Simulation summary

compound & space group & system & method & result \\
\hline
W2MoO9 & #164 & +3% (0001) biaxial strain, out-of-plane dimension fixed & HSE06@PBE & calculated band gap 1.82 eV \\
BaSnO2 & #99 & - & optB88-vdW & lowest optical phonon at the zone centre (negative if imaginary) 121.1 cm⁻¹ \\
GeSSe & #156 & - & rev-vdW-DF2 & elastic constant C44 9.85 GPa \\
Co2Ni5Al7 & #10 & under biaxial strain of +2.4% in the (010) plane & LDA & density of states within about 0.4 eV of the Fermi level 0.479 states/eV per atom; energy relative to the unstrained cell 9.352 meV/atom; mean in-plane stress, positive in tension 5.875 GPa \\
YLuAl2O6 & P-3m1 & +1% biaxial strain in the (0001) plane & GGA-PBE & lattice constant a 3.453 Å; lattice constant c 11.37 Å; density 5.857 g/cm³; mean distance to the nearest neighbour 1.938 Å; shortest distance from O to its first shell of neighbours 1.817 Å; longest distance from O to its first shell of neighbours 1.993 Å \\
ScTi3N4 & #221 & - & revTPSS & density of states within about 0.2 eV of the Fermi level 0.379 states/eV per atom \\
In2GaAs3 & #44 & - & GGA-PBEsol & volume 26.3 Å³ per atom \\
BaSrHfSnO6 & Pmmm & -1.6% uniaxial strain along [010] & PET-OMAD-S (machine-learned potential) & volume 13.7 Å³ per atom \\